Calculations on a surface Co atom (bonded to 9 Co, and to Cl and Si of the adsorbate; 0.1 Å above the adsorbate-free surface's top heavy atom; one of 2 alike) beside the adsorbed product of the step SiCl4 → SiCl3* + Cl* on bare Co(0001) (coverage 1.19 per nm²) with PBEsol ΔSCF on r²SCAN+rVV10 geometries (remark: its lab check passed, but had no case like this; its calibration, in a metal, may not carry over; the product may have lower forms; about the mean of a spin-split line) yield a core-level Co 2p3/2 binding energy (from the Fermi level, calibrated to one measured line) of 778.17 eV.
With RPBE ΔSCF on r²SCAN+rVV10 geometries, we obtain for a surface Co atom (bonded to 7 Si, and to Ru of the adsorbate; 0.7 Å below the adsorbate-free surface's top heavy atom) beside intact adsorbed RuO4 on clean CoSi$_{2}$(111) with the surface stacking sequence Si/Co/Si (adsorbed at an areal density of 0.91/nm²) (remark: its lab check passed, but had no case like this; partly dissociated, with a bond stretched by over 18%; may be in another magnetic state; its calibration, in a metal, may not carry over; at best metastable, as a reacted form is lower; a bond of the surface opens) a core-level Co 2p3/2 binding energy (from the Fermi level, calibrated to one measured line) of 778.38 eV.